- methylated amorphous SiO2 (a model of SiOCH), with 2.8 Si-CH3 and 1.4 OH per nm², reaction O-H* + Ru(dmbd)(CO)3 → O-Ru(CO)3(dmbd·H)* (Ru(dmbd)(CO)3 = tricarbonyl(2,3-dimethylbutadiene)ruthenium), 1.45 nm² cell: rev-vdW-DF2//r2SCAN+rVV10 (remark: not checked against measurements; one patch of a glass that a learned potential made; the slab may have a lower form) reaction energy (from the separated reactants to the adsorbed products) -0.55 eV
- CH2NC adsorbed on Sc/Si-terminated ScSi(010) (axes c < a < b): rev-vdW-DF2 shortest bond from adsorbate C to surface Si 1.88 Å, shortest bond from adsorbate C to surface Sc 2.39 Å, shortest bond from adsorbate N to surface Sc 2.23 Å, longest C-N bond length within the adsorbate 1.41 Å, longest C-H bond length within the adsorbate 1.10 Å
- ZrSiO4 (amorphous), reaction Si-O + H2O → Si-OH + H-O of one molecule with one Si-O bond, at one 1.67 Å bond picked for a low transition state, with the attacked Si bonded to 4 O, and the leaving O to 1 Si and 2 Zr at angles of 98° and 105° to the bond, at the transition state: r2SCAN+rVV10 (remark: a learned potential made the glass) Bader charge of the attacked Si 3.22 e, Bader charge of the leaving O -1.26 e, Bader charge of the molecule's O -1.44 e, Bader charge of the transferred H 0.70 e
- clean TiN(100) surface, O atom (bonded to C, and to Ti of the surface) of intact adsorbed MeCHO, surface concentration Γ = 0.86 nm⁻²: PBEsol ΔSCF on r2SCAN+rVV10 geometries (remark: not checked against measurements) core-level O 1s binding-energy shift (relative to O bonded to C in gaseous MeCHO, after adding the adsorbate-free surface's work function) -5.05 eV
- interstitial H near the interface of pseudomorphic Si on Si0.75Ge0.25(001), 1.3 Å into the Si from interface 1, bonded to 2 Si at charge +1, bonded to 1 Si at charge -1: TASK (remark: one site in one model; shallow levels aren't counted) stable charge with the Fermi level at the VBM of Si0.75Ge0.25 1 e, stable charge with the Fermi level at the CBM of Si0.75Ge0.25 -1 e
- amorphous HfO2 with 6.7 OH/nm², reaction [C6H6N]* + MoCl5 → Cl* + [C6H6N]MoCl4 at a full inhibitor layer of aniline (bound by aniline + OH* → C6H6N* + H2O; 4.2 per nm²), 1.19 nm² periodic slab model: optB88-vdW//r2SCAN+rVV10 (remark: not checked against measurements; one patch of a glass that a learned potential made; the separated products may be too high) reaction energy (from the separated reactants to the separated products) -0.86 eV
- P in place of one Pd atom 4.5 Å below the Pd(111) surface: RPBE on rescaled rev-vdW-DF2 geometries (remark: the same calculation in rev-vdW-DF2 missed its lab check on pure metals) substitution energy (P taken from gaseous PH3 minus 3/2 H2, Pd returned to solid Pd) -0.81 eV
- the reaction CH3CHNHCH3* → CH3CNHCH3* + H* on Rh(111): rev-vdW-DF2 C-H distance in the transition state (breaking bond) 1.50 Å, magnitude of the transition state's imaginary frequency (rigid slab) 722 cm-1, net Bader charge on the adsorbate in the transition state -0.01 e, zero-point correction to the forward barrier -0.15 eV
- amorphous In-Ga mixed oxide with a molar In-to-Ga ratio of 3:1, O atom (bonded to 4 In; 3.47 Å from the defect) at an O vacancy (charge 0; the missing O was bonded to 2 In and 2 Ga; nearest metals Ga at 1.8 Å, In at 1.9 Å, Ga at 2.2 Å, In at 2.7 Å and Ga at 3.3 Å): r2SCAN (remark: not checked against measurements; a learned potential made the glass; it may ionize in a larger cell; with the core hole its sign may differ) initial-state O 1s binding-energy shift (relative to its element's mean in the defect-free film) -0.04 eV, initial-state O 1s binding-energy shift (relative to the same atom without the defect) -0.05 eV
- CuAl (C2/m), Al–vacancy pair on the Cu sublattice, lattice parameter β = 125 deg: r2SCAN (remark: this method missed its lab check on diffusion in compounds) effective formation energy (stoichiometric crystal at 300 °C) 0.77 eV
- rearranged hydroxyl-terminated (OH) hexagonal La2O3(0001) slab after HCl adsorption at 0.8 molecules nm⁻², reaction HCl(g) → HCl(surface, split or whole), in-plane supercell area: 1.20 nm2: r2SCAN+rVV10 (remark: not checked against measurements) mean reaction energy (from zero up to this coverage) -2.48 eV
- β-Si3N4(0001) with 6.0 NH2 and 6.0 NH per nm², reaction N-SiH2I* + NH2 → N-SiHI* + NH3 (hydrogen abstraction by a radical; following N-H* + SiH2I2 → N-SiH2I* + HI; the grafted Si is bonded to one NH of the surface), 1.50 nm² cell: r2SCAN+rVV10 (remark: not checked against measurements) reaction energy (from the separated reactants to the separated products) -0.92 eV, reaction energy (from the separated reactants to the adsorbed products, before desorption) -1.24 eV, desorption energy of the gaseous product 0.32 eV
- bare Cu(111) vs. a-Ta2O5 (4.7 OH/nm²), initial uptake of HfCl4 after the inhibitor acetylacetone (enol) (100 Pa; a full layer wherever it stays), precursor pressure at the surface 10 Pa: transition-state theory on r2SCAN+rVV10 (no better than guessing on published processes) (remark: this method missed its lab check on sticking probabilities; first steps on ideal surfaces, not a film's selectivity; one patch of a glass that a learned potential made; the slab has a lower form; this approach missed its lab check on selectivity; uptake on Cu(111) may be too high) log10 of the uptake rate on Cu(111) over that on Ta2O5 (150 °C) 0.0
- the reaction Ir(cyclo[CH2CHCHCHCHCH])(EtCp)* → Ir(EtCp)* + cyclo[CH2CHCHCHCHCH]* on Ir(211): harmonic transition-state theory on r2SCAN+rVV10//rev-vdW-DF2 (remark: the same calculation in rev-vdW-DF2 missed its lab check on barriers; close to its periodic image, so may depend on the cell's size; an earlier saddle may be higher) log10 of the forward rate constant in s⁻¹ (200 °C) 11.7, log10 of the forward rate constant in s⁻¹ (300 °C) 11.9, log10 of the forward rate constant in s⁻¹ (400 °C) 12.0, log10 of the backward rate constant in s⁻¹ (300 °C, per site at unit coverages) 5.1
- reaction HCN* → CN* + H* on Si-terminated ZrSi2(021) (axes c < a < b): harmonic transition-state theory on optB88-vdW//rev-vdW-DF2 (remark: the same calculation in rev-vdW-DF2 missed its lab check on barriers; the surface itself rearranges) log10 of the forward rate constant in s⁻¹ (200 °C) 1.2, log10 of the forward rate constant in s⁻¹ (300 °C) 3.4, log10 of the forward rate constant in s⁻¹ (400 °C) 4.9, log10 of the backward rate constant in s⁻¹ (300 °C, per site at unit coverages) 0.8, log10 of the reaction probability per collision from the gas (300 °C) 0.0
- a free-standing (110) film of 7 cation layers cut from polar orthorhombic (Pca21) ZrO2, polar axis c, bare: r2SCAN+rVV10 (remark: not checked against measurements) surface energy (mean of both faces) 1.96 J/m2, energy relative to the bulk monoclinic (P21/c) phase 683.8 meV per cation, energy of the crystal that it was cut from relative to the bulk monoclinic (P21/c) phase 34.8 meV per cation, magnitude of the difference between its faces' vacuum levels 0.15 eV